First-principles data

We ran TASK on B2BiO7SbSr (R3, no. 146) and found that its hole mass (harmonic mean over directions) is 1.680 m_e.

When CaO4Ti2 (Cmcm, no. 63) ((001) in-plane biaxial strain of +1%) is calculated with r2SCAN, the density of states within about 0.4 eV of the Fermi level is 0.431 states/eV per atom, the energy relative to the unstrained cell is 2.176 meV/atom and the mean in-plane stress, positive in tension is 3.377 GPa.

When Hg2S2Te3Zn3 (R3m, no. 160) (under uniaxial strain of +3% in the [1-100] direction, other dimensions fixed) is calculated with r2SCAN, the mean distance to the nearest neighbour is 2.545 Å, the shortest distance from Zn to its first shell of neighbours is 2.323 Å and the longest distance from Zn to its first shell of neighbours is 2.666 Å.

When Ag3Nb5 (Cmm2, no. 35) is calculated with r2SCAN, the energy of formation is 0.11 eV/atom.

When Ba2CaMoO6 (C2/m, no. 12) is calculated with LAK (remark: doubtful: it includes the strain energy of another functional's geometry), the energy of formation is -3.01 eV/atom.

We ran LDA on In3MnS8Zn2 (R-3m, no. 166) and found that its net moment is 0.16 μB/atom.

We ran HSE06 on Ga3Mg2Ni (R-3m, no. 166) (remark: doubtful: it includes the strain energy of another functional's geometry) and found that its energy of formation is -0.24 eV/atom.

We ran WC on BaPd2Al5 (Immm) (remark: doubtful: it includes the strain energy of another functional's geometry) and found that its energy of formation is -0.63 eV/atom.

We ran PBEsol on C3Cr5Ga2 (R-3m, no. 166) and found that its density of states within about 0.2 eV of the Fermi level is 0.995 states/eV per atom.

We ran optB88-vdW on SnZrSe2Te2 (C2/m) and found that its volume is 30.4 Å³/atom.

When Al3Co4Cu (P4mm, no. 99) is calculated with PET-OMat-S (machine-learned potential) (remark: without LO-TO splitting), the top optical phonon is 380 cm-1.

We ran MACE-MPA-0 (machine-learned potential) on MoTaTi2 (P4/mmm, no. 123) and found that its bulk modulus is 140 GPa.